First-principles data

[r2SCAN] La₃CaMg₂ (space group P4/mmm): D_calc = 4.059 g/cm^3, average nearest-neighbour interatomic distance = 3.485 Å, lattice parameter a = 4.017 Å, cell parameter along the c axis = 12.82 Å, mean first-shell distance ⟨R⟩ for the La site = 3.685 Å
[PBEsol] YCd₂ (space group P6/mmm): lattice parameter a = 4.848 Å, cell parameter along the c axis = 3.448 Å, D_calc = 7.423 g/cm^3, average nearest-neighbour interatomic distance = 2.962 Å